Simulation summary

Compound  Symmetry  Method  Result
Ge3C  P-6m2  PBEsol  atomic volume 17.4 Å³ per atom
Zr7P4O8  P-1  r2SCAN  ΔHf -2.61 eV per atom